{"formula": "KCl", "xc": "PBE", "magnetic moment [μ_B/atom]": 0.0}